Computed values

[r²SCAN+rVV10] scandium indium aluminum nitride Sc2InAlN4 (P4/mmm, No. 123), V_In^{0}, 32-site supercell (remark: doubtful: the moment doesn't fit the electron count, so bands are partly filled on this k-mesh): net spin moment of the cell = 0.645 μB, largest spin moment on one atom = 0.099 μB
[r²SCAN+rVV10] silicon dichloride (SiCl2) (Pnma, No. 62), Bi_Si, 1/8 substitution (remark: doubtful): net spin moment of the cell = 0.321 μB, largest spin moment on one atom = 0.027 μB
[rVV10] selenium dioxide (SeO2) (Pmc2_1, No. 26), P_Se (site 2 of 2), 1/8 substitution (remark: doubtful: the cell isn't fully relaxed): net spin moment of the cell = 1 μB, largest spin moment on one atom = 0.145 μB
[rSCAN] lanthanum oxide (La2O3) (C2/m, No. 12), N_O (6-fold site), -1% (11-20) epitaxial strain, dopant fraction 1/18 (remark: doubtful): net spin moment of the cell = 1 μB
[r²SCAN+D3(BJ)] magnesium hexafluorotitanate (MgTiF6) (Fm-3m, No. 225), Bi_Mg, 1/4 substitution: net spin moment of the cell = 1 μB, largest spin moment on one atom = 0.268 μB
[DFT-LDA] α-Ga2O3 (R-3c), Re substituting for Ga, 1 in 16: net spin moment of the cell = 2.074 μB
[r²SCAN+rVV10] chalcostibite copper antimony disulfide, Cr_Cu, 1/8 substitution: net spin moment of the cell = 5 μB, largest spin moment on one atom = 3.727 μB
[DFT (PBEsol)] C3HfSi2 (P3m1, No. 156), Al_Si (site 4 of 4), 6.25% Al-doped (remark: doubtful: the moment doesn't fit the electron count, so bands are partly filled on this k-mesh): net spin moment of the cell = 0.564 μB, largest spin moment on one atom = 0.051 μB